* cubic zinc telluride, hydrogen replacing tellurium: DD-RSH-CAM distance from the H atom to its nearest neighbour, Zn (charge -3) 1.66 Å, displacement of the H atom from the lattice site (charge -3) 1.57 Å